Calculated properties

MS0 run on zinc-blende gallium antimonide, manganese substituting for gallium, sublattice concentration 1/16 (remark: doubtful) finished: total magnetization of the cell = 4 μ_B